First-principles data

Formula & Space group & System & Method & Remark & Result \\
\hline
silicon carbide (SiC) & P63mc & S substituting for Si at the (0001) stacking fault, (4,1) in Zhdanov notation,, 4H polytype, Zhdanov symbol read towards the Si-terminated face, charge state q = 0 & r²SCAN (VASP) & - & Bader charge of S at the site nearest the fault plane 0.1 e; minimum S–C separation for the site nearest the fault plane 1.802 Å; off-center displacement of S at the site closest to the fault plane 0.55 Å; Bader charge on S in the bulk-like region far from the fault 0.3 e; d_min(S–C) far from the fault 1.805 Å; off-center displacement of S far from the fault 0.25 Å \\
amorphous phase of In-Ga-Zn-O with 2:3:1 cation stoichiometry & - & O atom (bonded to 1 In and 2 Ga; 3.36 Å from the defect) at an O vacancy (charge 0; the missing O was bonded to 2 In and 1 Ga; nearest metals In at 2.2 Å, In at 2.3 Å, Ga at 2.9 Å, In at 3.0 Å and Zn at 3.4 Å) & r2SCAN meta-GGA & such values missed their lab check; a learned potential made the glass; it may ionize in a larger cell; the sign means little, as η is near 1 & ¹⁷O C_Q -5.24 MHz; ηQ 0.92 \\
Si(100)-(2×1) with one OH and one H coadsorbed on each dimer in a non-alternating arrangement along the row & - & surface Si atom (bonded to O and 2 Si, and to O of the adsorbate; 1.5 Å below the adsorbate-free surface's top heavy atom) beside reacted CO2 (inserted into a surface Si-Si bond), adsorbed at a surface density of 0.85 × 10¹⁴ per cm² & r²SCAN+rVV10 & other products may be lower & d_Si-O 1.64 Å; length of the shortest silicon–silicon bond 2.33 Å; largest bonded Si–Si distance 2.36 Å; substrate–adsorbate bond distance d(Si–O) 1.68 Å \\
polar orthorhombic Hf0.5Zr0.5O2 (S.G. 29, Pca21), 3.12% O site vacancies, uncompensated & - & relaxed lattice parameters and positions (zero stress), one Hf16Zr16O62 SQS, no configurational averaging & r2SCAN meta-GGA & not checked against measurements & calculated Eg (counting any defect levels) 1.72 eV \\
reaction Rh(acac)(CO)2* + O* → Rh(CO)2* + CH3C(O)2CHC(CH3)O* on Rh(211) & - & acac: acetylacetonate & harmonic transition-state theory on optB88-vdW//rev-vdW-DF2 & the same calculation in rev-vdW-DF2 missed its lab check on barriers & log10 of the forward reaction rate per site in s⁻¹ at unit coverages and 200 °C -9.5; log10 of the forward reaction rate per site in s⁻¹ at unit coverages and 300 °C -5.9; log10 of the forward reaction rate per site in s⁻¹ at unit coverages and 400 °C -3.3; log10 kb (s⁻¹ per site, unit coverages) at 300 °C 2.2 \\
LN (LiNbO3) & R3c & LiNbO3-type crystal, 1D strain normal to (10-10), transverse cell dimensions held constant & r2SCAN meta-GGA & - & lowest normal-mode frequency of a small supercell at tensile strain ε = 7.5% (centre-of-mass translations omitted, negative for an unstable mode) 2.82 THz \\
4-atom Ti cluster on the Ir(111) surface & - & adsorbed without reacting with the surface & RPBE & the same calculation in r2SCAN+rVV10 missed its lab check & energy of the heaped or upright form less the flat-lying form 2.79 eV \\
reaction SiH2I2(a) → SiH2I(a) + I(a) on PtSi(011), Si termination, b < a < c axis convention & - & - & harmonic transition-state theory on optB88-vdW//rev-vdW-DF2 & the same calculation in rev-vdW-DF2 missed its lab check on barriers & decadic logarithm of the forward rate coefficient in s⁻¹ at 200 °C 11.3; decadic logarithm of the forward rate coefficient in s⁻¹ at 300 °C 11.5; decadic logarithm of the forward rate coefficient in s⁻¹ at 400 °C 11.7; log10 kb (s⁻¹ per site, unit coverages) at 300 °C -0.9; log10 of the reaction probability per incident gas molecule at 300 °C -0.2 \\
non-crystalline In-Ga oxide of metal composition In:Ga = 2:1 & - & In atom (bonded to 6 O; 3.34 Å from the defect) at interstitial H (charge -1; as a hydroxyl; nearest metals Ga at 2.4 Å, In at 2.6 Å, In at 2.6 Å, Ga at 2.8 Å and In at 2.9 Å) & r2SCAN meta-GGA & such values missed their lab check, which had only other elements; a learned potential made the glass; metals trap two of the electrons, and in HSE06 such forms are almost never as stable as charge +1 & ¹¹⁵In NMR quadrupolar coupling parameter C_Q 185 MHz; ηQ 0.77 \\
disordered RuO2 layer on Ru(0001), with 3.8 OH per nm² (a model of ruthenium's native oxide) & - & reaction HfCl4 → HfCl3* + Cl* at a full inhibitor layer of bis(dimethylamino)dimethylsilane (bound by SiMe2(NMe2)2 + H* → SiC4H12N* + C2H7N; 1.9 per nm²), 1.57 nm² cell, gas at 10 Pa & transition-state theory on optB88-vdW//r²SCAN+rVV10 & not checked against measurements; its electronic state is in doubt; one patch of a glass that a learned potential made; the product can fall back, so it assumes a further step that takes 1 s; with estimated vibrations & lg(r_net / s⁻¹) per site, competing pathways excluded, T = 150 °C 3.6; lg(r_net / s⁻¹) per site, competing pathways excluded, T = 250 °C 0.2; lg(r_net / s⁻¹) per site, competing pathways excluded, T = 350 °C -2.2 \\
amorphous InGaZnO4 of low density (4.75 g/cm³) & - & O atom (neighbours Zn at 2.08 Å (which has 4 O), In at 2.18 Å (6 O), In at 2.19 Å (5 O), In at 2.27 Å (5 O)), defect-free, quenched sample 3, 1 eV broadening, energy scale calibrated to ZnO's measured peak & r²SCAN with half a core hole & such values missed their lab check; a learned potential made the glass & O K-edge onset energy (σ = 0.25 Mb) 531.59 eV; intensity-weighted mean energy of the O K-edge absorption (528–548 eV) 538.20 eV; energy of the 1st of 3 peaks in the oxygen K-edge X-ray absorption spectrum 533.6 eV; energy of the 2nd of 3 maxima in the oxygen K-edge X-ray absorption spectrum 537.4 eV; O K-edge photoabsorption peak location (no. 3 of 3) 539.2 eV \\
amorphous SiO2 with 4.1 OH per nm² & - & band of the bend of SiH bonded to Cl and two O (2 modes per cell) at the reacting site after the step O-SiHCl2* + H2O → O-SiHCl(OH)* + HCl (earlier: SiHCl3 binds at O-H and loses Cl as HCl), 1.5 nm² cell & DFT (PBEsol) & not checked against measurements; one small patch, and a learned potential made the glass; the product may have lower forms & surface-normal component of the infrared intensity per cell 5.0 km/mol \\
the aqueous equilibrium [MoO(H2O)5]²⁺ ⇌ [Mo(OH)3(H2O)3]⁺ + H⁺ & - & - & PBE0-D3(BJ)/SMD//B3LYP-D4 with 12 explicit outer waters & the same calculation in ωB97M-V/SMD missed its lab check; the method's mean absolute error on like measurements is 2.2 log units; a structure keeps a stray imaginary mode & −log₁₀ Ka (T = 25 °C) -2.4 \\
a-HfO2 with OH coverage of 6.7 nm⁻² & - & O atom (bonded to C) of intact adsorbed CO, adsorbed at a surface density of 0.84 × 10¹⁴ per cm² & r²SCAN ΔSCF on r²SCAN+rVV10 geometries & its lab check passed, but had no case like this; one small patch, and a learned potential made the glass & ΔBE_initial(O 1s) vs. substrate peak 4.42 eV \\
two-atom system of uncharged N and La in free space & - & lowest-energy state found, with respect to the isolated atoms & scalar-relativistic LDA & not checked against measurements & interaction potential at an internuclear distance of 0.5 Å 768.3 eV; interaction potential at an internuclear distance of 0.6 Å 434.3 eV; interaction potential at an internuclear distance of 0.7 Å 261.0 eV; interaction potential at an internuclear distance of 0.8 Å 160.8 eV; interaction potential at an internuclear distance of 0.9 Å 96.69 eV; interaction potential at an internuclear distance of 1 Å 54.66 eV \\
Ta2N & P-31m & O migration by the interstitial mechanism, in the slowest direction, along [001] & r²SCAN + harmonic transition-state theory & not checked against measurements & log₁₀ D (D in m²/s) at 100 °C -33.5; log₁₀ D (D in m²/s) at 400 °C -21.3; log₁₀ D (D in m²/s) at 800 °C -15.7; diffusion Ea (local Arrhenius slope, 400 °C) 2.01 eV; log₁₀[D₀/(m² s⁻¹)] at 400 °C -6.3 \\